{"compound": "Mg-Cu-In compound MgCu2In", "space_group": "P63/mmc", "system": "(11-20) surface, 10.9 Å thick film", "method": "mBEEF", "remark": "doubtful", "density of states within about 0.2 eV of the Fermi level [states/eV per atom]": 0.400}
{"compound": "titanium molybdenum carbide (Ti2MoC3)", "space_group": "Pnma", "system": "(001) surface, 4.6 Å thick film", "method": "HSEsol", "remark": "doubtful", "density of states within about 0.2 eV of the Fermi level [states/eV per atom]": 0.313}
{"compound": "Ni-Au-Cu compound Ni2AuCu8", "system": "(001)-oriented slab, ~11 Å thick, indexed on the ordered crystal's axes, outermost Cu replaced by Ag", "method": "PBEsol", "density of states within about 0.2 eV of the Fermi level [states/eV per atom]": 0.467}
{"compound": "CaZn2Al2", "space_group": "P4/nmm", "system": "(110) surface, 8.3 Å film", "method": "r²SCAN+D3(BJ)", "remark": "doubtful", "density of states within about 0.2 eV of the Fermi level [states/eV per atom]": 0.430}
{"compound": "Nb-Ru-Al compound Nb2Ru3Al", "space_group": "P4/mmm", "system": "(101) surface, 11.7 Å thick film", "method": "r2SCAN", "density of states within about 0.2 eV of the Fermi level [states/eV per atom]": 0.532}
{"compound": "RhZn2Al6", "space_group": "P-62m", "system": "(10-10) surface, 18.4 Å film", "method": "mBEEF", "density of states within about 0.2 eV of the Fermi level [states/eV per atom]": 0.347}
{"compound": "bismuth arsenide (BiAs3)", "space_group": "R-3m", "system": "(0001) surface, 7.3 Å thick film", "method": "v2-sregTM", "remark": "doubtful", "density of states within about 0.2 eV of the Fermi level [states/eV per atom]": 0.164}
{"compound": "NiAl3", "space_group": "Pnma", "system": "(001) surface, 12.0 Å film", "method": "BEEF-vdW", "density of states within about 0.2 eV of the Fermi level [states/eV per atom]": 0.325}
{"compound": "Mg-Pd-Cu compound MgPd3Cu2", "system": "(10-10)-oriented slab, ~7 Å thick ({211} of the parent cubic lattice), outermost Cu replaced by Au", "method": "r2SCAN", "density of states within about 0.2 eV of the Fermi level [states/eV per atom]": 0.283}
{"compound": "Sc-Zn-In compound ScZnIn2", "space_group": "Cmcm", "system": "(001) surface, 7.4 Å thick film", "method": "mBEEF", "remark": "doubtful", "density of states within about 0.2 eV of the Fermi level [states/eV per atom]": 0.630}
{"compound": "Mn2Co3Si", "space_group": "Cmmm", "system": "(010) surface, 17.9 Å film", "method": "HSE06", "density of states within about 0.2 eV of the Fermi level [states/eV per atom]": 0.323, "spin polarisation near the Fermi level [%]": -2.12, "largest spin moment on one atom [μB]": 3.957}
{"compound": "Nb-Ru compound Nb2Ru", "space_group": "P-3m1", "system": "(10-10) surface, 11.7 Å thick film", "method": "LDA", "density of states within about 0.2 eV of the Fermi level [states/eV per atom]": 0.899}
{"compound": "Ag-Au-Cu-Sn compound AgAuCuSn", "space_group": "P21/m", "method": "r2SCAN", "density of states within about 0.2 eV of the Fermi level [states/eV per atom]": 0.279}
{"compound": "Ti-Ir-Al compound TiIr4Al5", "space_group": "P4/mmm", "system": "(110) surface, 8.3 Å thick film", "method": "rev-vdW-DF2", "density of states within about 0.2 eV of the Fermi level [states/eV per atom]": 0.517}
{"compound": "CaPtGe", "space_group": "Imm2", "system": "(100) surface, 6.5 Å film", "method": "r2SCAN", "density of states within about 0.2 eV of the Fermi level [states/eV per atom]": 0.424}
{"compound": "Ru-Rh-Pt compound RuRh2Pt", "space_group": "P4mm", "system": "(110) surface, 5.7 Å thick film", "method": "PBEsol", "density of states within about 0.2 eV of the Fermi level [states/eV per atom]": 1.385}
{"compound": "GdScGe", "space_group": "I4/mmm", "system": "(100) surface, 4.2 Å film", "method": "HSE06", "remark": "doubtful", "density of states within about 0.2 eV of the Fermi level [states/eV per atom]": 0.437, "spin polarisation near the Fermi level [%]": 98.74}
{"compound": "La-Zn-In compound La4Zn2In", "space_group": "R-3m", "system": "(0001) surface, 8.4 Å thick film", "method": "PBEsol", "density of states within about 0.2 eV of the Fermi level [states/eV per atom]": 1.380}
{"compound": "MgHfCuZn", "space_group": "F-43m", "system": "(110) surface, 9.0 Å film", "method": "mBEEF", "density of states within about 0.2 eV of the Fermi level [states/eV per atom]": 0.522}
{"compound": "hafnium zirconium niobium nitride (HfZr2NbN4)", "space_group": "P4/mmm", "system": "(110) surface, 11.2 Å thick film", "method": "r2SCAN", "density of states within about 0.2 eV of the Fermi level [states/eV per atom]": 0.326}
{"compound": "Sr3IrN3", "space_group": "P63/m", "system": "(0001) surface, 7.9 Å film", "method": "HSE06", "density of states within about 0.2 eV of the Fermi level [states/eV per atom]": 0.629}
{"compound": "Zr-In-Sn compound ZrInSn", "space_group": "Cmcm", "system": "(001) surface, 8.3 Å thick film", "method": "PBEsol", "density of states within about 0.2 eV of the Fermi level [states/eV per atom]": 0.722}
{"compound": "MgAgCu2", "space_group": "I4/mmm", "system": "(100) surface, 7.7 Å film", "method": "HSE06", "remark": "doubtful", "density of states within about 0.2 eV of the Fermi level [states/eV per atom]": 0.266}
{"compound": "Pt5Zn4Ga", "space_group": "P4/mmm", "method": "HSE06", "density of states within about 0.2 eV of the Fermi level [states/eV per atom]": 0.187}